Simulation summary

[transition-state theory on rev-vdW-DF2//r2SCAN+rVV10] a-SiO₂ with an areal fluorine density of 4.1×10¹⁴ cm⁻², etch step (*O)2SiF2 + Cl(g) → (*O)SiClF2 + *O• (Cl• breaking the Si-O back bond, from the Si side; once the site has reacted with 1 HF), at a site where one Si atom starts bonded to F at 1.56, F at 1.57, O at 1.60, O at 1.60 Å, 1.45 nm² cell (remark: r2SCAN+rVV10 missed its lab check on barriers; one patch of a glass that a learned potential made; one site of one small amorphous model; semilocal DFT tends to lower or remove radicals' barriers; the surface is metastable, as it has a lower form): log10 of the rate constant of crossing the barrier in s⁻¹ (from the adsorbed state, 25 °C) = -8.3, log10 of the rate constant of crossing the barrier in s⁻¹ (from the adsorbed state, 250 °C) = 0.3, log10 of the rate constant of crossing the barrier in s⁻¹ (from the adsorbed state, 600 °C) = 4.9
[transition-state theory on rev-vdW-DF2//r2SCAN+rVV10] otherwise H-passivated Si(001)-2×1 surface with rebonded SB steps, reaction SiH2CH3* + H* → SiH2* + CH4(g) (elimination from an adsorbed fragment; the group's CH3 leaves with the other site's H) at two neighbouring rebonded atoms at a step's foot (Si-SiH2CH3 and Si-H), 4.73 nm² cell (remark: not checked against measurements): log10 of the rate constant of crossing the barrier in s⁻¹ (from the start of the path, 400 °C) = -7.5, log10 of the rate constant of crossing the barrier in s⁻¹ (from the start of the path, 600 °C) = -2.8, log10 of the rate constant of crossing the barrier in s⁻¹ (from the start of the path, 800 °C) = 0.2, log10 of the rate constant of crossing the barrier in s⁻¹ (from the start of the path, 1000 °C) = 2.2
[transition-state theory on ωB97M-V//r2SCAN+rVV10] β-Si3N4(0001) with 6.0 NH2 and 6.0 NH per nm², reaction N-H* + Sb(NMe2)3 → N-Sb(NMe2)2* + HNMe2 (first ligand exchange), 1.50 nm² cell (remark: r2SCAN+rVV10 missed its lab check on barriers): log10 of the rate constant of crossing the barrier in s⁻¹ (from the adsorbed state, 100 °C) = -1.3, log10 of the rate constant of crossing the barrier in s⁻¹ (from the adsorbed state, 200 °C) = 1.6, log10 of the rate constant of crossing the barrier in s⁻¹ (from the adsorbed state, 300 °C) = 3.4, log10 of the rate constant of crossing the barrier in s⁻¹ (from the adsorbed state, 400 °C) = 4.7
[transition-state theory on rev-vdW-DF2//r2SCAN+rVV10] otherwise H-covered Si(111), reaction F* + H* → HF(g) (recombinative desorption) at two neighbouring top atoms (Ge-F and Ge-H), 1.15 nm² cell (remark: r2SCAN+rVV10 missed its lab check on barriers; a state with two lone dangling bonds may have a lower, spin-polarized form; the products lie above the transition state): log10 of the rate constant of crossing the barrier in s⁻¹ (400 °C) = 1.5, log10 of the rate constant of crossing the barrier in s⁻¹ (600 °C) = 4.2, log10 of the rate constant of crossing the barrier in s⁻¹ (800 °C) = 5.8, log10 of the rate constant of crossing the barrier in s⁻¹ (1000 °C) = 7.0
[transition-state theory on rev-vdW-DF2//r2SCAN+rVV10] Ge(111) terminated with one H per outermost Ge atom, etch step (*Ge)GeI3 → *GeI + GeI2(g) (GeI2 leaving; once the site has reacted with 2 HI), 1.25 nm² cell (remark: r2SCAN+rVV10 missed its lab check on barriers; the products lie above the transition state; the saddle may be that of another motion): log10 of the rate constant of crossing the barrier in s⁻¹ (25 °C) = 6.0, log10 of the rate constant of crossing the barrier in s⁻¹ (250 °C) = 9.0, log10 of the rate constant of crossing the barrier in s⁻¹ (600 °C) = 10.6